First-principles data

At the r²SCAN level, Th2Pd2In (space group P4/mbm) shows a plasma frequency of 3.52 eV, a rms Fermi velocity of 4.08 ×10⁵ m/s, a resistivity times mean free path of 17.2 ×10⁻¹⁶ Ω m², a lowest plasma frequency of 3.17 eV, a highest plasma frequency of 4.15 eV and a resistivity times mean free path along best axis of 13.0 ×10⁻¹⁶ Ω m².